| compound | space group | system | functional | density of states within about 0.4 eV of the Fermi energy [states/eV per atom] |
|---|---|---|---|---|
| Ti2Si2MoC5 | R3m | - | hybrid DFT (HSE06) | 0.243 |
| tetragonal MoGe2 | - | tantalum-for-germanium substitution, 1 of 18 replaced | DFT (r2SCAN) | 0.252 |